| crystal | symmetry | case | method | remark | result |
|---|---|---|---|---|---|
| indium phosphide | - | vacancy-silicon pair (V_P–Si_In), lowest-energy configuration for each charge state | DD-r2SCAN | the pair may not be bound | lowest principal value of the elastic dipole (positive if it expands the crystal) (charge +2, Fermi level at the valence band top) -2.9 eV; middle principal value of the elastic dipole (positive if it expands the crystal) (charge +2, Fermi level at the valence band top) -2.9 eV; highest principal value of the elastic dipole (positive if it expands the crystal) (charge +2, Fermi level at the valence band top) 1.3 eV |
| the reaction CO2* → CO* + O* on Si-terminated Mo3Si(110) precovered with 17.0 O per nm² | - | 1.35 nm² cell | harmonic transition-state theory on rev-vdW-DF2 | this method missed its lab check on clean surfaces' barriers; the surface itself rearranges; the layer rearranges into a lower form than its reference; an adsorbed state may be short-lived; the layer has a lower arrangement that the search missed; counts from the reactant's rearranged layer; the top may be too high, as its layer is in a higher form than the reactant's; the search may have missed a lower arrangement of the layer; may include a further rebuilding of the surface | log10 of the forward rate constant in s⁻¹ (200 °C) -5.6; log10 of the forward rate constant in s⁻¹ (300 °C) -2.5; log10 of the forward rate constant in s⁻¹ (400 °C) -0.2 |
| amorphous In-Ga-O with In:Ga = 1:5 | - | H atom (of a hydroxyl; nearest O at 0.980 and 1.88 Å; its O has Ga at 1.82 Å (which has 4 O), Ga at 2.05 Å (6 O)) at interstitial H (charge -1; as a hydroxyl; nearest metals Ga at 2.3 Å, Ga at 2.6 Å, In at 2.7 Å, Ga at 2.8 Å and Ga at 3.1 Å) | DFT (r2SCAN) | such values missed their lab check, which had only other elements; a learned potential made the glass; metals trap two of the electrons, and in HSE06 such forms are almost never as stable as charge +1 | quadrupole coupling C_Q of ²H 0.248 MHz; field-gradient asymmetry η 0.04 |
| β-gallium oxide | - | lithium-beryllium pair (Li_i–Be_Ga), charge 0, at a 4-fold site of Ga, Cs symmetry, atom: the defect's Be, with 3 O and 1 Li as neighbours | DFT (r2SCAN) | - | single-atom (Einstein) wavenumber (stiffest axis, with all other atoms held) 861 cm-1; single-atom (Einstein) wavenumber (middle axis, with all other atoms held) 774 cm-1; single-atom (Einstein) wavenumber (softest axis, with all other atoms held) 421 cm-1 |
| gaseous CCl2 | - | name: dichloromethylene | binary-encounter-Bethe (BEB) theory on G0W0 levels//ωB97X-D3(BJ) | not checked against measurements | total electron-impact ionization cross section at 12 eV 0.228 Å²; total electron-impact ionization cross section at 15 eV 1.08 Å²; total electron-impact ionization cross section at 20 eV 3.06 Å²; total electron-impact ionization cross section at 30 eV 5.85 Å²; total electron-impact ionization cross section at 50 eV 8.12 Å²; total electron-impact ionization cross section at 70 eV 8.53 Å² |
| bare W(110) | - | O atom (bonded to C, and to W of the surface) of intact adsorbed RuCpEt(CO)2, coverage 0.88 per nm² | PBEsol ΔSCF on r2SCAN+rVV10 geometries | not checked against measurements | core-level O 1s binding-energy shift (relative to O bonded to C in gaseous RuCpEt(CO)2, after adding the adsorbate-free surface's work function) -2.82 eV |
| hydroxylated monoclinic HfO2(-111), with 2.3 terminal OH and 2.3 bridging OH per nm² | - | C atom (bonded to H, 2 C and Hf; one of 10 alike) of intact adsorbed HfCp2Cl2, coverage 0.76 per nm² | r2SCAN on r2SCAN+rVV10 geometries | - | Bader charge of C (ground state) -0.22 e; Bader charge of C (with the core hole, counting its charge) -1.30 e; adsorbate's gain of Bader electrons with the core hole (which overstates the charge transfer) 0.12; range of the initial-state C 1s shifts over the like atoms (highest less lowest) 0.19 eV |
| elementary step Al(CH3)F2* → Al(CH3)F* + F* at the Al/Ru-terminated (110) surface of RuAl | - | - | RPBE//rev-vdW-DF2 | the top lies below the separated reactants or products | activation barrier from the adsorbed reactant 0.52 eV; energy of the transition state relative to the gas-phase reactant -0.29 eV |
| O dangling bond (backed by two Al) with F in place of the O near the interface of amorphous Al2O3 on monolayer MoS2 | - | 2.1 Å from interface 2 on the amorphous Al2O3 side | HSE06+D3(BJ) | one site in one model; not checked against measurements | passivation reaction energy (negative if exothermic) exchanging atoms with F2 molecules and O2 molecules (Fermi level at mid-gap of monolayer MoS2) -3.05 eV |
| tetragonal SrTiO3 | I4/mcm | Co on Ti's site, net spin 2 μB at charge +1 and 1 μB at charge 0 | HISS | the same atoms are lower as another defect; the spin is unsure; depends on the cell's size; may include a distortion of the host itself; such values missed their lab check | relaxation energy (charge +1, from the geometry of charge 0) 0.88 eV; Huang Rhys factor (charge +1, from the geometry of charge 0) 20; effective phonon energy (charge +1, along the +1/0 configuration coordinate) 34 meV; relaxation energy (charge 0, from the geometry of charge +1) 0.97 eV; Huang Rhys factor (charge 0, from the geometry of charge +1) 22; effective phonon energy (charge 0, along the +1/0 configuration coordinate) 35 meV |
| aqueous-phase [Hf(C3H4O3)(H2O)6]2+ | - | dodecahedral, singlet, ligand bound by 1 alcohol O and 1 carboxyl O; ligand, in any protonation state: L-lactate | ωB97M-V/SMD//B3LYP-D4 with no outer waters | - | HOMO energy -9.981 eV; LUMO energy (may be a diffuse state) 0.359 eV; continuum solvation energy -1045.8 kJ/mol; dipole moment (about the center of mass) 24.42 D |
| amorphous Si2N2O | - | reaction Si-N + CH3OH → Si-OCH3 + H-N of one molecule with one Si-N bond, at one 1.72 Å bond picked for a low transition state, with the attacked Si bonded to 1 O and 3 N, and the leaving N to 3 Si at angles of 87° and 122° to the bond, before the molecule comes | r2SCAN+rVV10 | a learned potential made the glass | Bader charge of the attacked Si 3.13 e; Bader charge of the leaving N -2.29 e |